Relaxed structures from a DFT study of the aqueous equilibrium [Au(SO4)(H2O)]⁻ + SO4²⁻ ⇌ [Au(SO4)2]³⁻ + H2O; ligand, in any protonation state: sulfate

They can include metastable forms and fragments. Learned potentials proposed many of the starting structures.

A dissolved species (1 Au, 8 O and 2 S atoms, charge -3, singlet), relaxed in B3LYP-D4 in a continuum of water:
11
pbc="F F F"
Au -0.38 -0.688 0.158
O -2.068 1.664 3.404
S -0.935 1.25 2.56
O -1.539 0.207 1.576
O -0.396 2.371 1.77
O 0.121 0.584 3.344
O 1.841 0.165 -2.35
S 1.047 -1.048 -2.607
O 0.706 -1.704 -1.237
O 1.821 -2.072 -3.327
O -0.218 -0.729 -3.291

A dissolved species (1 Au, 8 O and 2 S atoms, charge -3, singlet), relaxed in B3LYP-D4 in a continuum of water:
11
pbc="F F F"
Au 0.393 -0.435 -0.036
O -1.964 -2.538 1.365
S -2.326 -1.993 0.045
O -1.014 -1.728 -0.747
O -3.062 -2.972 -0.771
O -3.054 -0.719 0.169
O 3.303 2.697 0.766
S 2.21 2.121 -0.035
O 1.874 0.776 0.669
O 2.635 1.824 -1.414
O 1.005 2.967 -0.012

A dissolved species (1 Au, 8 O and 2 S atoms, charge -3, singlet), relaxed in B3LYP-D4 in a continuum of water:
11
pbc="F F F"
Au 0.389 -0.648 0.57
O -1.096 -1.995 0.199
S -1.92 -1.933 -1.119
O -2.863 -3.059 -1.021
O -2.614 -0.635 -1.167
O -0.989 -2.09 -2.25
O 1.945 0.577 1.049
S 1.805 2.124 0.952
O 1.517 2.472 -0.45
O 3.111 2.642 1.391
O 0.714 2.545 1.847

A dissolved species (1 Au, 8 O and 2 S atoms, charge -3, singlet), relaxed in B3LYP-D4 in a continuum of water:
11
pbc="F F F"
Au -0.007 -0.064 0.009
O -0.404 0.084 2.004
S -1.83 0.449 2.506
O -1.726 0.424 3.974
O -2.77 -0.567 2.002
O -2.165 1.792 2.001
O 0.381 -0.232 -1.986
S 1.832 -0.43 -2.509
O 2.372 -1.666 -1.915
O 2.627 0.747 -2.118
O 1.689 -0.537 -3.97

A dissolved species with 12 outer waters (1 Au, 24 H, 20 O and 2 S atoms, charge -3, singlet), relaxed in B3LYP-D4 in a continuum of water:
47
pbc="F F F"
Au 0.258 0.313 -1.084
O -0.997 0.69 0.485
S -0.503 1.029 1.901
O -0.67 -0.184 2.73
O -1.356 2.13 2.375
O 0.911 1.433 1.837
O 1.468 0.008 -2.698
S 2.885 0.637 -2.682
O 3.675 -0.029 -1.638
O 2.749 2.079 -2.438
O 3.436 0.362 -4.025
O -3.742 -2.698 4.247
H -4.704 -2.677 4.134
H -3.488 -1.759 4.445
O -0.879 4.245 0.361
H 0.032 3.989 0.1
H -1.115 3.604 1.058
O 1.787 3.334 -0.072
H 1.576 2.626 0.571
H 2.081 2.864 -0.881
O -3.646 -0.342 0.409
H -2.798 0.118 0.248
H -3.346 -1.156 0.877
O 0.979 -2.206 -4.374
H 1.05 -1.48 -3.719
H 1.917 -2.45 -4.521
O -2.863 -0.134 4.57
H -2.023 -0.179 4.067
H -3.44 0.389 3.967
O -4.095 1.398 2.571
H -3.212 1.815 2.493
H -4.098 0.76 1.819
O 1.568 0.057 -6.149
H 1.183 -0.751 -5.757
H 2.241 0.305 -5.482
O -2.368 -2.36 1.831
H -2.881 -2.576 2.643
H -1.741 -1.67 2.125
O 3.808 -2.339 -4.64
H 3.775 -1.376 -4.443
H 4.085 -2.392 -5.567
O 1.287 -2.227 1.955
H 0.598 -1.609 2.263
H 1.981 -1.632 1.592
O 3.065 -0.229 1.085
H 2.349 0.405 1.292
H 3.221 -0.137 0.12
